Crystal  Case  Theory  Remark  Result
low-density amorphous structure of InGaZnO<sub>4</sub> at 5.24 grams per cubic centimetre  In atom (neighbours O at 2.06, 2.06, 2.08 and 2.12 Å; nearest metal Zn at 3.17 Å; 3.74 Å from the defect) at an O vacancy (charge +1; the missing O was bonded to 1 In, 1 Ga and 1 Zn; nearest metals Ga at 1.5 Å, Zn at 2.0 Å, In at 2.4 Å, Zn at 3.0 Å and In at 3.6 Å)  r2SCAN meta-GGA  a learned potential made the glass; this form is never the stable one in HSE06  atomic s spin population ρ<sub>s</sub> in the PAW sphere 0.003 electrons; spin-up minus spin-down p occupancy of the atom's PAW sphere 0.002 electrons; l = 2 spin population in the atom's PAW augmentation sphere 0.001 electrons
amorphous 2:1:2 indium-gallium-zinc oxide  O atom (neighbours Ga at 1.85 Å (which has 4 O), Zn at 1.94 Å (4 O), In at 2.31 Å (7 O), In at 2.48 Å (6 O); 2.56 Å from the defect) at interstitial H (charge 0; as H on metal; nearest metals Zn at 1.7 Å, Zn at 2.8 Å, Ga at 2.9 Å, In at 3.2 Å and In at 3.3 Å)  LAK on r²SCAN geometries  a learned potential made the glass; the structure isn't a minimum in HSE06; this form is never the stable one in HSE06  atomic s spin population ρ<sub>s</sub> in the PAW sphere 0.004 electrons; spin-up minus spin-down p occupancy of the atom's PAW sphere 0.095 electrons